First-principles data

Within HSE06 hybrid DFT, Si in an interstitial position in ZnTe (space group F-43m) (remark: the guest may have taken a host atom's site) is found to have a Si–Zn nearest-neighbour bond length for charge -2 of 2.29 Å.